First-principles data

Compound & Symmetry & Case & Method & Remark & Surface energy per unit area [J/m^2] \\
\hline
orthorhombic AuSrP & Immm, #71 & (100) slab, 6.4 Å thin film & hybrid DFT (HSE06) & doubtful: it includes the strain energy of another functional's geometry & 0.94 \\
orthorhombic K₂CsCl₃ & Immm, #71 & (010) slab, 9.8 Å thin film & PET-MAD-S 1.6 (machine-learned potential) & - & 0.12 \\